Mn at the Σ27 (115)[1-10] symmetric tilt grain boundary in fcc Cu (substituting for Cu, 3.01 solute atoms per nm²) was studied in PBEsol (remark: may depend on the cell's size), where its magnetic moment of the Mn solute equals 3.48 μB.

Within LDA, Mn substituting for Al at the Σ3 (111)[1-10] symmetric tilt grain boundary in CsCl-type RuAl (solute coverage of 6.49 nm⁻²) (remark: the solute's site lies off the boundary plane) is found to have a magnetic moment of the Mn solute of 2.54 μB.

Mn at the Σ5 symmetric tilt GB in bcc Mo with boundary plane (310) and tilt axis [001] (occupying Mo lattice sites, 3.19 solutes per nm²) was studied in PBEsol (remark: the functionals differ on the solute's moment), where its magnetic moment of the Mn solute equals 1.95 μB.

Mn at the Σ5 (210)[001] symmetric tilt grain boundary in fcc Rh (substituting for Rh, 3.1 solute atoms per nm²) was studied in PBEsol, where its magnetic moment of the Mn solute equals 3.65 μB.

Within PBEsol, Mn at the symmetric tilt GB in hcp Ru with boundary plane (11-21) and tilt axis [1-100] (occupying Ru lattice sites, 2.39 solutes per nm²) is found to have a magnetic moment of the Mn solute of 2.26 μB.